Calculated properties

L10 MnGa (space group No. 123), biaxially strained by +0.5% in the (001) plane
functional: DFT-LDA
density of states within about 0.2 eV of the Fermi level: 0.473 states/eV per atom
mean Fermi velocity: 5.091 10⁵ m/s
spin polarisation near the Fermi level: -29.63 %
largest spin moment on one atom: 2.663 μB

L12 Fe$_{3}$Pd
functional: GGA-PBE
density of states within about 0.2 eV of the Fermi level: 1.147 states/eV per atom
mean Fermi velocity: 3.033 10⁵ m/s
spin polarisation near the Fermi level: -73.33 %
largest spin moment on one atom: 2.729 μB

Mo-Mn-Al compound MoMnAl (space group No. 107)
functional: GGA-PBEsol
density of states within about 0.2 eV of the Fermi level: 0.458 states/eV per atom
mean Fermi velocity: 3.404 10⁵ m/s

tantalum tungsten nitride (TaWN$_{2}$) (space group No. 156), ε$_{biax}$ = +1.6% in the (0001) plane, all other strains zero
functional: r2SCAN+rVV10
density of states within about 0.2 eV of the Fermi level: 0.592 states/eV per atom

vanadium telluride (V$_{2}$Te$_{3}$) (space group No. 148), biaxially strained by +2% in the (0001) plane
functional: optB86b-vdW
density of states within about 0.2 eV of the Fermi level: 1.012 states/eV per atom
spin polarisation near the Fermi level: 90.17 %
largest spin moment on one atom: 2.069 μB

cobalt tin silicide (Co$_{3}$Sn$_{3}$Si) (space group No. 8), biaxially strained by +2% in the (001) plane
functional: r²SCAN
density of states within about 0.2 eV of the Fermi level: 0.569 states/eV per atom
energy relative to the unstrained cell: 7.017 meV/atom
mean in-plane stress, positive in tension: 3.220 GPa

B2 NbRu
functional: GGA-PBE
density of states within about 0.2 eV of the Fermi level: 1.626 states/eV per atom
mean Fermi velocity: 3.270 10⁵ m/s

lithium lanthanum cadmium phosphide (LiLaCdP$_{2}$) (space group No. 47), under an applied pressure of 2.5 GPa
functional: GGA-PBE
remark: doubtful
density of states within about 0.2 eV of the Fermi level: 0.219 states/eV per atom

VHfCN (space group No. 123)
functional: MS2
density of states within about 0.2 eV of the Fermi level: 0.603 states/eV per atom
mean Fermi velocity: 4.501 10⁵ m/s

tantalum niobium sulfide (TaNbS$_{5}$) (space group No. 107), under an applied pressure of 3 GPa
functional: GGA-PBEsol
density of states within about 0.2 eV of the Fermi level: 0.406 states/eV per atom

NbSnS3Se (space group P3m1)
functional: r2SCAN+rVV10
density of states within about 0.2 eV of the Fermi level: 0.354 states/eV per atom

GaTe (gallium telluride) (space group No. 194), at the lattice parameters of GaSe
functional: PBE+D3(BJ)
density of states within about 0.2 eV of the Fermi level: 0.059 states/eV per atom

MoPBr (space group P-6m2), at 6 GPa
functional: r2SCAN+rVV10
density of states within about 0.2 eV of the Fermi level: 0.760 states/eV per atom

PbBi (space group C2/m), +1.6% biaxial strain in the (001) plane, other dimensions held
functional: GGA-PBE
density of states within about 0.2 eV of the Fermi level: 0.556 states/eV per atom
energy relative to the unstrained cell: 4.403 meV/atom
mean in-plane stress, positive in tension: 1.192 GPa

Sn$_{2}$NF$_{4}$Cl (space group No. 47)
functional: GGA-PBE
density of states within about 0.2 eV of the Fermi level: 0.733 states/eV per atom

SiSn (space group Pm-3m)
functional: r²SCAN
density of states within about 0.2 eV of the Fermi level: 0.515 states/eV per atom
mean Fermi velocity: 14.71 10⁵ m/s
energy relative to the Amm2 structure: 221.5 meV/atom

Ga$_{2}$PSb (space group No. 160), at the lattice parameters of In$_{2}$PSb
functional: r²SCAN
density of states within about 0.2 eV of the Fermi level: 0.077 states/eV per atom

Ni-Fe-Sn compound Ni$_{5}$FeSn$_{2}$ (space group No. 38), under an applied pressure of 15 GPa
functional: rVV10
density of states within about 0.2 eV of the Fermi level: 0.728 states/eV per atom
spin polarisation near the Fermi level: -37.76 %
largest spin moment on one atom: 2.073 μB

Sr-Al compound SrAl$_{4}$ (space group No. 139), -3% uniaxial strain parallel to [001]
functional: revPBE+D3(BJ)
density of states within about 0.2 eV of the Fermi level: 0.244 states/eV per atom
energy relative to the unstrained cell: 7.441 meV/atom
uniaxial stress, positive in tension: -3.699 GPa

Ga$_{3}$N$_{2}$Sb (space group No. 156), biaxially strained by +1.5% in the (0001) plane
functional: r2SCAN+rVV10
remark: doubtful: the k-mesh, or the interpolation on it, may be too coarse
density of states within about 0.2 eV of the Fermi level: 0.173 states/eV per atom

B2 PdAl (space group Pm-3m)
functional: GGA-PBE
density of states within about 0.2 eV of the Fermi level: 0.322 states/eV per atom
mean Fermi velocity: 10.39 10⁵ m/s

La-Cd-Sn compound La$_{2}$CdSn (space group No. 38)
functional: WC
density of states within about 0.2 eV of the Fermi level: 1.330 states/eV per atom
mean Fermi velocity: 1.820 10⁵ m/s

Nb4AlN5 (space group C2/m)
functional: optB88-vdW
density of states within about 0.2 eV of the Fermi level: 0.320 states/eV per atom

V4GaAlB4 (space group Cmmm)
functional: WC
density of states within about 0.2 eV of the Fermi level: 0.931 states/eV per atom

zirconium titanium palladium silicide (Zr$_{2}$TiPdSi$_{4}$) (space group No. 6)
functional: GGA-PBEsol
density of states within about 0.2 eV of the Fermi level: 0.392 states/eV per atom

GaBSb2 (space group R3m)
functional: r²SCAN
remark: doubtful
density of states within about 0.2 eV of the Fermi level: 0.024 states/eV per atom

Ba$_{2}$Ag$_{2}$CS (space group No. 187)
functional: GGA-PBE
remark: doubtful
density of states within about 0.2 eV of the Fermi level: 0.114 states/eV per atom

copper cadmium tin oxide (Cu$_{2}$CdSnO$_{4}$) (space group No. 164)
functional: DFT-LDA
remark: doubtful: the average over energy may be far from the value at the Fermi level itself, and can even change the other way
density of states within about 0.2 eV of the Fermi level: 0.535 states/eV per atom

vanadium tantalum selenide (VTaSe$_{4}$) (space group No. 187), biaxially strained by +0.8% in the (0001) plane
functional: PBE+D3(BJ)
density of states within about 0.2 eV of the Fermi level: 0.632 states/eV per atom
spin polarisation near the Fermi level: -23.93 %
largest spin moment on one atom: 0.851 μB
energy relative to the unstrained cell: 1.412 meV/atom
mean in-plane stress, positive in tension: 1.577 GPa

ZrTi$_{2}$N$_{2}$O (space group No. 107), biaxially strained by +0.5% in the (100) plane
functional: RPBE
density of states within about 0.2 eV of the Fermi level: 0.522 states/eV per atom
energy relative to the unstrained cell: 0.632 meV/atom
mean in-plane stress, positive in tension: 1.683 GPa

MnTe (manganese telluride) (space group No. 194)
functional: GGA-PBEsol
remark: not the ground state
density of states within about 0.2 eV of the Fermi level: 0.708 states/eV per atom
spin polarisation near the Fermi level: -26.52 %
largest spin moment on one atom: 3.584 μB
experimental value: MnTe (NiAs type, P63/mmc): ordered moment 5 μB (for Mn)

Na-Cd-Pb compound Na$_{2}$CdPb (space group No. 216)
functional: GGA-PBE
density of states within about 0.2 eV of the Fermi level: 0.220 states/eV per atom
mean Fermi velocity: 6.876 10⁵ m/s
shear modulus (Hill average): 9.72 GPa
Young's modulus (Hill average): 25.64 GPa
elastic constant C11: 28.76 GPa
elastic constant C12: 20.85 GPa